DFT results

Pd5AuCu2 (I4/mmm, #139), substitutional Cd impurity at the Cu site (CdCu), Cd doping level: 25% by DFT (r2SCAN) => a-axis lattice constant 5.541 Å, unit cell dimension c 7.773 Å, mean distance between the dopant and its 12 nearest neighbours 2.794 Å, volume change per atom 3.101 %
Sr2Bi3 (C2/m) by DFT (r2SCAN) => a-axis lattice constant 9.211 Å, b lattice parameter 9.675 Å, unit cell dimension c 4.599 Å
Pb4Sn4Se3Te5 (Cm), Bi substituting for Pb (site 1 of 3), 1 in 8 by DFT (r2SCAN) => a-axis lattice constant 15.44 Å, b lattice parameter 8.923 Å, unit cell dimension c 7.785 Å, mean distance between the dopant and its 6 nearest neighbours 3.146 Å, volume change per atom -0.428 %
TiRuO3 (P2_1/m, #11), substitutional Cd impurity at the Ti site (CdTi), substitution level 1/8 by DFT (r2SCAN) => a-axis lattice constant 5.501 Å, b lattice parameter 3.091 Å, unit cell dimension c 7.078 Å, volume change per atom -0.287 %
stannite-type Cu2ZnGeTe4, substitutional Co impurity at the Ge site (CoGe), substitution level 1/4 by DFT (r2SCAN) => a-axis lattice constant 5.992 Å, unit cell dimension c 11.97 Å, mean distance between the dopant and its 4 nearest neighbours 2.536 Å, volume change per atom -1.291 %
Y4HfN5 (I4/m, #87) by DFT (r2SCAN) => a-axis lattice constant 7.600 Å, unit cell dimension c 4.808 Å, crystal density 7.225 g/cc, average nearest-neighbour interatomic distance 2.336 Å, minimum atomic pair distance r_min 2.273 Å
Nb3Te4 (P6_3/m, #176), substitutional Au impurity at the Nb site (AuNb), substitution level 1/12 by DFT (r2SCAN) => a-axis lattice constant 10.89 Å, unit cell dimension c 3.747 Å, mean distance between the dopant and its 8 nearest neighbours 3.017 Å, volume change per atom 2.141 %
LaGe2TaO8 (I-4, #82), substitutional Ba impurity at the La site (BaLa), substitution level 1/4 by DFT (r2SCAN) => a-axis lattice constant 4.898 Å, unit cell dimension c 11.95 Å, mean distance between the dopant and its 8 nearest neighbours 2.741 Å, volume change per atom 5.643 %